DFT results

| formula | system | theory | remark | result |
|---|---|---|---|---|
| gas-phase reaction Zr(MeCp)(NEt2)3 → Zr(MeCp)(NEt2)2 + NEt2 | - | ωB97M(2)//PBE0-D3(BJ) | not checked against measurements | bond dissociation enthalpy at 298 K 349.2 kJ/mol |
| aqueous cleavage of the Si-O bond of Si(C3H7)(OH)2-OSiH3 (a cluster model of a low-k film or a silane's monolayer) by water (helped by H3PO4) | 3 added explicit waters, c(etchant) = 1 mol/L, along the associative path | LC-ωPBE-D3(BJ)/SMD//B3LYP-D4 | this method missed its lab check | ΔG‡(25 °C, largest rise from reactants or any earlier minimum) 90.0 kJ/mol; log10(k$_{Eyring}$/s⁻¹) per bond at 25 °C with 1 mol/L etchant -3.0 |